Computed values

Within PBEsol, Zr on the Hf site (site 1 of 3) in Hf<sub>5</sub>Zn in Cmmm, no. 65 (sublattice concentration 1/30) is found to have a substitutional energy of -0.12 eV.
A neutral Y-site vacancy in Au<sub>2</sub>MgY in P4/mmm, no. 123 (32-atom supercell) was studied in HSE06, where its density of states within about 0.4 eV of the Fermi energy equals 0.386 states/eV per atom.
The (001) surface of ZrTa5Ru6 in P2/m (6.8 Å film) was studied in HISS, where its WF equals 4.93 eV.
The (010) surface of Ba6Mg5Ag in Cmmm (9.0 Å film) was studied in HSE06, where its calculated band gap equals 0.00 eV.
A (010)-oriented surface of Al<sub>4</sub>Ba<sub>3</sub> in Immm, no. 71 (12.7 Å thick film) was studied in LDA (remark: doubtful: it includes the strain energy of another functional's geometry), where its surface energy γ equals 0.78 J m⁻².
A (010)-oriented surface of PS<sub>4</sub>Sr in P-1, no. 2 (12.7 Å thick film) was studied in r2SCAN, where its calculated band gap equals 2.59 eV.
Within r2SCAN, Mg on the Ag site (next to 12 Ag) in Ag<sub>3</sub>Cu<sub>4</sub> in R-3m, no. 166 (Mg doping level: 8.33%) is found to have a lattice parameter a of 2.744 angstrom, a cell parameter along the c axis of 45.51 angstrom, a mean distance between the dopant and its 12 nearest neighbours of 2.843 angstrom and a relative variation of the volume per atom of -0.033 %.
Within r2SCAN, a neutral Ge-site vacancy in B<sub>2</sub>GeNb<sub>4</sub>Sn in P-6m2, no. 187 (32-atom supercell) is found to have a density of states within about 0.4 eV of the Fermi energy of 0.482 states/eV per atom.
Within PBEsol+D3(BJ), a neutral Te-site vacancy (6-fold site) in a sheet of Bi<sub>2</sub>S<sub>3</sub>Sb<sub>2</sub>Te<sub>3</sub> (20-atom supercell) is found to have an electron affinity of 4.69 eV.
MoRh3Al2 in P4/mmm was studied in MACE-MPA-0 (machine-learned potential), where its softest optical mode frequency at q = 0 (negative if unstable) equals 91.45 cm⁻¹.
Within r2SCAN, a (010)-oriented surface of Al<sub>2</sub>Si<sub>2</sub>Sr<sub>3</sub> in Immm, no. 71 (7.1 Å thick film) is found to have a surface energy γ of 0.94 J m⁻².
A neutral C interstitial in Ti8GaC4 in I4/m (26-atom cell, from the pure elements) was studied in LDA (remark: doubtful: it includes the strain energy of another functional's geometry), where its defect formation enthalpy ΔH<sub>f</sub> equals -0.48 eV.